Simulation summary

Mg3ZnO4 (space group P3m1) by DFT (PBE) -> Hill shear modulus 46.96 GPa, Young's modulus (Voigt–Reuss–Hill average) 124.6 GPa, single-crystal elastic constant C11 188.5 GPa, single-crystal elastic constant C12 100.4 GPa, single-crystal elastic constant C13 74.82 GPa